Simulation summary

Q: What does PBEsol+D3(BJ) give for Cu2GeSSe2 (Cmc21) (remark: doubtful: it includes the strain energy of another functional's geometry)?
A: The energy of formation is -0.2 eV per atom.

Q: What does DFT-r2SCAN give for B2 CoFe (Pm3̄m) (remark: doubtful: it includes the strain energy of another functional's geometry)?
A: The energy of formation is -0.2 eV per atom.